When a neutral Au_Y center in trigonal YAuIn (P31m, #157) (27-atom supercell) is calculated with DFT-PBEsol, the N(E) within ~0.4 eV of E_F is 0.459 states/eV per atom.
We ran DFT-HSE06 on a neutral Zn_Al center (6-fold site) in rhombohedral Y3Zn2Al7 (R-3m, #166) (48-atom supercell) and found that its N(E) within ~0.4 eV of E_F is 0.260 states/eV per atom.
We ran OFR2 on In4AlN3P2 (R3m) and found that its N(E) within ~0.4 eV of E_F is 0.085 states/eV per atom.
When a neutral V_Mo center in orthorhombic W3Mo2GeSi9 (Fmm2, #42) (45-atom supercell) is calculated with DFT-PBEsol, the N(E) within ~0.4 eV of E_F is 0.145 states/eV per atom.
When a neutral V_Mg center in rhombohedral Mg2Au4CuSn (R-3m, #166) (32-atom supercell) is calculated with DFT-HSE06, the N(E) within ~0.4 eV of E_F is 0.251 states/eV per atom.
We ran DFT-PBEsol on orthorhombic MgZrPt2 (Cmcm, #63) and found that its N(E) within ~0.4 eV of E_F is 0.545 states/eV per atom.
We ran BEEF-vdW on LaPd4Al (Cmmm) and found that its N(E) within ~0.4 eV of E_F is 0.367 states/eV per atom.
When monoclinic Sc3MoN4 (P2/c, #13) is calculated with DFT-PBEsol, the N(E) within ~0.4 eV of E_F is 0.205 states/eV per atom.
We ran DFT-r2SCAN on a neutral V_Ni center in tetragonal CeNiB4 (I4/mmm, #139) (24-atom supercell) and found that its N(E) within ~0.4 eV of E_F is 0.775 states/eV per atom.
When Zr substituting for Y in YMnNi4 (F-43m) (1 in 4) is calculated with DFT-PBEsol, the N(E) within ~0.4 eV of E_F is 0.845 states/eV per atom, the spin polarisation of the electronic states near the Fermi level is -32.32 %, the total spin moment per cell is 20.73 μB and the highest spin magnetic moment among all atomic sites is 3.767 μB.
We ran DFT-r2SCAN on B2 PdCu and found that its N(E) within ~0.4 eV of E_F is 1.016 states/eV per atom.
When a Nb_Ta center in cubic Ta3Al (Pm-3n, #223) (1 of 24 replaced) is calculated with DFT-HSE06, the N(E) within ~0.4 eV of E_F is 0.944 states/eV per atom.